First-principles data

We ran DFT (r2SCAN) on monoclinic Ir6Pt2B8I [No. 12] and found that its G is 33 GPa and its E-modulus is 81 GPa.
When orthorhombic Ca2IrPd7Al2 [No. 47] is calculated with DFT (r2SCAN), the V/N is 16.0 Å³ per atom.
When orthorhombic Cu3AsTe4 [No. 31] is calculated with DFT (r2SCAN), the V/N is 26.4 Å³ per atom.
When orthorhombic RbDy2CuS4 [No. 63] is calculated with hybrid DFT (HSE06) (remark: 4f levels left out), the computed Eg^dir is 2.07 eV and the computed Eg (with SOC) is 1.89 eV.
When the (201) surface plane of orthorhombic PdAg3 [No. 65] (sites: 1) is calculated with RPA, on RPBE's structures, the hydrogen adsorption energy in the random phase approximation is -0.15 eV.
We ran DFT (r2SCAN) on hexagonal MgHfS2 [No. 194] and found that its E_f is -1.57 eV/atom.
When orthorhombic LaMnTi2O6 [No. 26] is calculated with DFT (r2SCAN), the E_f is -3.15 eV/atom.
We ran DFT (r2SCAN) on Ti6Ge5 [Ibam] and found that its computed energy gap is 0.00 eV.
When Ba2ScPaO6 [Fm-3m] is calculated with hybrid DFT (HSE06), the computed energy gap is 5.41 eV.
We ran hybrid DFT (HSE06) on monoclinic MgSeO3 [No. 15] and found that its computed Eg^dir is 5.60 eV.
When the (103) surface plane of tetragonal TaZn2Ga [No. 139] is calculated with DFT (r2SCAN), the surface energy γ is 1.38 J m-2.
We ran DFT (r2SCAN) on rhombohedral CoIr2B2 [No. 166] and found that its E_f is -0.13 eV/atom.